formula & symmetry & system & method & result \\
\hline
WIr₂Rh & Amm2 & point defect Co_Ir (site 2 of 3), 1 in 16 & r2SCAN meta-GGA & density of states within about 0.4 eV of the Fermi energy 0.611 states/eV per atom \\
Sr2Zn3Ga4Si & P-4m2 & - & HSE06 hybrid DFT & density of states within about 0.4 eV of the Fermi energy 0.278 states/eV per atom \\
Ta₄SiSe₈ & F-43m & - & r²SCAN+SOC & density of states within about 0.4 eV of the Fermi energy 0.510 states/eV per atom \\
SrMg₂Sn₄ & P-1 & - & r2SCAN meta-GGA & density of states within about 0.4 eV of the Fermi energy 0.364 states/eV per atom \\
SrAuAl & Pnma & - & r²SCAN+rVV10 & density of states within about 0.4 eV of the Fermi energy 0.435 states/eV per atom \\
LiZrMn₂Se₆ & P-3m1 & - & r2SCAN meta-GGA & density of states within about 0.4 eV of the Fermi energy 0.302 states/eV per atom; spin polarisation of the electronic states near the Fermi level 91.07 %; largest single-site spin moment (m_max) 3.779 μB \\
Y₂Rh₃GaGe₄ & P-4m2 & point defect Ga_Rh (q = 0) (4-fold site), 30-atom cell & DFT (PBEsol) & density of states within about 0.4 eV of the Fermi energy 0.419 states/eV per atom \\
Ta7NbC8 & P2/m & Si substituting for C (site 4 of 4), 1 in 16 & SG4 & density of states within about 0.4 eV of the Fermi energy 0.317 states/eV per atom \\